DFT results

r2SCAN meta-GGA gives PbSnGe₃Si₃ (Pm, No. 6) (+1.6% equibiaxial strain in (001), other strain components zero) (remark: without LO-TO splitting) a highest Γ-point phonon frequency of 349 1/cm.
MACE-MPA-0 (machine-learned potential) gives ordered Mg₀.₅Hg₀.₅S₀.₂₅Te₀.₇₅ (R3m, No. 160) (remark: without LO-TO splitting) a highest Γ-point phonon frequency of 310 1/cm.
r²SCAN+D3(BJ)-ATM gives IrCsSe₂ (P3̄m1, No. 164) (remark: without LO-TO splitting) a highest Γ-point phonon frequency of 212 1/cm.
HSE06 hybrid DFT gives Sc2NiGa (P4/mmm) (remark: without LO-TO splitting) a highest Γ-point phonon frequency of 258 1/cm.
PET-MAD-S 1.6 (machine-learned potential) gives AgCu₂Au (Pmmm, No. 47) (remark: without LO-TO splitting) a highest Γ-point phonon frequency of 192 1/cm.
rev-vdW-DF2 gives ZnIrBa₂N (P4/mmm, No. 123) (uniaxial strain ε = -1% along [110]) (remark: without LO-TO splitting) a highest Γ-point phonon frequency of 783 1/cm.
r2SCAN meta-GGA predicts that Al6As5Sb (P3m1) (+1.5% biaxial strain in the (0001) plane) (remark: without LO-TO splitting) has a highest Γ-point phonon frequency of 384 1/cm.
SevenNet-l3i5 (machine-learned potential) gives Ti₂Ta₄C₃ (P31m, No. 157) (remark: without LO-TO splitting) a highest Γ-point phonon frequency of 665 1/cm.
r2SCAN meta-GGA gives TaSi₂C₃ (P3m1, No. 156) (uniaxial strain ε = +1% along [0001]) (remark: without LO-TO splitting) a highest Γ-point phonon frequency of 785 1/cm.
r2SCAN meta-GGA predicts that Cu3Au-type Ir₃Nb (uniaxial strain ε = +3% along [111]) (remark: without LO-TO splitting) has a highest Γ-point phonon frequency of 181 1/cm.
r2SCAN meta-GGA gives ordered Ge₀.₈Sn₀.₂S₀.₂Se₀.₈ (R3m, No. 160) (remark: doubtful: it relaxed to a cell whose proportions differ from the given one's by over 8%; without LO-TO splitting) a highest Γ-point phonon frequency of 258 1/cm.
r2SCAN meta-GGA gives GaMn₂Ti (Fm3̄m, No. 225) (remark: doubtful; without LO-TO splitting) a highest Γ-point phonon frequency of 246 1/cm.